First-principles data

HSE06 hybrid DFT run on BiSbCl6 [P1] finished: calculated band gap = 3.44 eV
GW (G0W0 from r2SCAN) run on Li₂C₂ [Immm] finished: calculated band gap = 5.98 eV